First-principles data

r²SCAN+rVV10//rev-vdW-DF2 gives *IrF6 + *Al → *IrF5 + *AlF on Ir(111) (remark: the same calculation in rev-vdW-DF2 missed its lab check; the barrier may be too low, as DFT didn't follow the whole path) an activation barrier from the separately adsorbed reactants of 0.13 eV.

optB88-vdW//rev-vdW-DF2 predicts that the reaction CH3C(CH2)C(C)CH2* + O* → CH2C(C)C(CH2)CH2* + OH* on Ru(10-15) (remark: the same calculation in rev-vdW-DF2 missed its lab check; the barrier may be too low, as DFT didn't follow the whole path) has an activation barrier from the separately adsorbed reactants of 1.70 eV.

rev-vdW-DF2 predicts that the reaction NH3* + I* → NH2* + HI* on Si-terminated TiSi(210) (axes b < c < a) (remark: this method missed its lab check; a lower minimum lies just before the saddle) has an activation barrier from the separately adsorbed reactants of 1.73 eV.

rev-vdW-DF2 gives *CH3CH2OH + *Cl → *CH3CH2O + *HCl on Co(0001) (remark: this method missed its lab check) an activation barrier from the separately adsorbed reactants of 1.13 eV.

r²SCAN+rVV10//rev-vdW-DF2 gives Al(C2H5)3* + Ti(CH3)Cl3* -> Al(C2H5)3Cl* + Ti(CH3)Cl2* on γ-TiAl(110) with Al termination (remark: the same calculation in rev-vdW-DF2 missed its lab check; the saddle is only one stage's, and another may be higher; DFT didn't follow the whole path; the slab's lower magnetic state isn't used) an activation barrier from the separately adsorbed reactants of 1.01 eV.

r²SCAN+rVV10//rev-vdW-DF2 gives the reaction Mo(Cp)* + H* → Mo* + CpH* on Mo(110) (remark: the same calculation in rev-vdW-DF2 missed its lab check; the saddle is only one stage's, and another may be higher; the barrier may be far too high, as the path may not begin at the reactant's lowest pose; DFT didn't follow the whole path) an activation barrier from the separately adsorbed reactants of 0.93 eV.

r²SCAN+rVV10//rev-vdW-DF2 predicts that the reaction MoF* + H* → Mo* + HF* on Si-terminated Mo5Si3(110) (remark: the same calculation in rev-vdW-DF2 missed its lab check; the saddle is only one stage's, and another may be higher; DFT didn't follow the whole path; the saddle is mainly another motion than the bond's breaking; the top lies below the separated reactants or products) has an activation barrier from the separately adsorbed reactants of 2.48 eV.

RPBE//rev-vdW-DF2 gives the reaction cyclo[C(CHCH2)CHCHCHCH]* + O* → cyclo[C(CHCH)CHCHCHCH]* + OH* on Rh(111) an activation barrier from the separately adsorbed reactants of 1.64 eV.

RPBE//rev-vdW-DF2 gives the reaction CH3N(C)CH2CNCH* + O* → CH3N(C)CH2CNC* + OH* on Ni(111) an activation barrier from the separately adsorbed reactants of 1.35 eV.

RPBE//rev-vdW-DF2 gives the formation of Ta(NH2)F* and HF* from Ta(NH2)F2* and H* on the nitrogen-terminated (10-11) facet of ε-TaN (remark: freeing the products takes more than this barrier; a reactant or product has no intact minimum) an activation barrier from the separately adsorbed reactants of 2.50 eV.

rev-vdW-DF2 gives HI* + O* → OH* + I* on CoSi2 (111), Si-terminated surface (remark: this method missed its lab check) an activation barrier from the separately adsorbed reactants of 0.06 eV.

RPBE//rev-vdW-DF2 gives the conversion of Si2H6* + Br* to SiH3SiH2* + HBr* on the Si termination of C49-TiSi2(021) (cell axes a < c < b) (remark: probably too high; only an estimate, as no saddle converged) an activation barrier from the separately adsorbed reactants of 0.57 eV.

RPBE//rev-vdW-DF2 gives the reaction of adsorbed TiBr with adsorbed H to give adsorbed Ti and adsorbed HBr on the Al-terminated (110) surface of Al3Ti (remark: the program warned about an electronic state; a lower minimum lies just before the saddle; the saddle is mainly another motion than the bond's breaking) an activation barrier from the separately adsorbed reactants of 2.29 eV.

r²SCAN+rVV10//rev-vdW-DF2 gives MoOCl4_ads + H_ads → MoOCl3_ads + HCl_ads on the Si termination of hexagonal MoSi2(10-11) (remark: the same calculation in rev-vdW-DF2 missed its lab check; only an estimate, as no saddle converged) an activation barrier from the separately adsorbed reactants of 2.13 eV.

RPBE//rev-vdW-DF2 predicts that the reaction Al(CH3)2Cl* + RuCl4* → Al(CH3)2Cl2* + RuCl3* on Al-terminated RuAl(100) (remark: close to its periodic image, so may depend on the cell's size; further bonds break past the saddle) has an activation barrier from the separately adsorbed reactants of 1.13 eV.

r²SCAN+rVV10//rev-vdW-DF2 predicts that cyclo[CH2CHCHCHCHCHCHCH]_ad + O_ad → cyclo[CCHCH2CHCHCHCHCH]_ad + OH_ad on the (111) surface of Cu (remark: the same calculation in rev-vdW-DF2 missed its lab check) has an activation barrier from the separately adsorbed reactants of 1.05 eV.

r²SCAN+rVV10//rev-vdW-DF2 gives the elementary step *RhF6 + *SiH3 → *RhF5 + *SiH3F on the Si-terminated RhSi(011) surface (MnP structure, b < a < c) (remark: the same calculation in rev-vdW-DF2 missed its lab check; only an estimate, as no saddle converged) an activation barrier from the separately adsorbed reactants of 0.74 eV.

RPBE//rev-vdW-DF2 gives the reaction CoH(PF3)4* + H* → Co(PF3)4* + H2* on Co/Si-terminated CoSi(100) an activation barrier from the separately adsorbed reactants of 0.11 eV.

rev-vdW-DF2 predicts that the reaction of adsorbed Si3H8 with adsorbed Cl to form adsorbed SiH3SiH2SiH2 and adsorbed HCl on the Si-terminated (10-12) facet of TaSi2 (remark: this method missed its lab check; only an estimate, as no saddle converged; the top lies below the separated reactants or products) has an activation barrier from the separately adsorbed reactants of 0.45 eV.

r²SCAN+rVV10//rev-vdW-DF2 gives the reaction Al(C2H5)3F* + RhF5* → Al(C2H5)2F* + Rh(C2H5)F5* on the Al/Rh-terminated RhAl(110) surface (remark: the same calculation in rev-vdW-DF2 missed its lab check; a bond is so stretched that an adsorbate may be little more than its pieces; the barrier may be far too high, as the path may not begin at the reactant's lowest pose; the path may not begin at the reactant's pose; only an estimate, as no saddle converged; a reactant or product has no intact minimum) an activation barrier from the separately adsorbed reactants of 2.27 eV.

optB88-vdW//rev-vdW-DF2 predicts that the reaction AlH(CH3)2* + ScI3* → AlH(CH3)2I* + ScI2* on the Al/Sc-terminated Al3Sc(111) surface (remark: the same calculation in rev-vdW-DF2 missed its lab check; the saddle is only one stage's, and another may be higher; DFT didn't follow the whole path; the top lies below the separated reactants or products) has an activation barrier from the separately adsorbed reactants of 0.72 eV.

r²SCAN+rVV10//rev-vdW-DF2 predicts that the reaction W(N(CH3)2)* + H* → W* + HN(CH3)2* on Si-terminated tetragonal WSi2(112) (remark: the same calculation in rev-vdW-DF2 missed its lab check; only an estimate, as no saddle converged) has an activation barrier from the separately adsorbed reactants of 1.98 eV.

RPBE//rev-vdW-DF2 gives the reaction H2* + F* → HF* + H* on Si-terminated PtSi(011) (axes b < a < c) an activation barrier from the separately adsorbed reactants of 1.77 eV.